First-principles data

DFT (r2SCAN) run on substitutional Ti at the Al site of the Σ5 (310)[001] symmetric tilt grain boundary in CsCl-type RuAl, solute replacing Al at 0.9 Å from the GB plane, coverage of 1 atom per 0.84 nm² (remark: not checked against measurements) finished: segregation energy from a substitutional site in bulk RuAl (negative if bound) = 0.66 eV